Simulation summary

LAK on r²SCAN geometries run on am-InGaZnO4, O atom (bonded to 1 In and 2 Ga; 3.25 Å from the defect) at an O vacancy holding one H (charge -1; as H on metal; the missing O was bonded to 2 In and 1 Zn; nearest metals In at 1.9 Å, Zn at 2.2 Å, In at 2.2 Å, Ga at 3.3 Å and Ga at 3.6 Å) (remark: such values missed their lab check; a learned potential made the glass; it may ionize in a larger cell; metals trap two of the electrons, and in HSE06 such forms are almost never as stable as charge +1; includes a lasting rearrangement of the glass) finished: NQCC C_Q for ¹⁷O = 4.56 MHz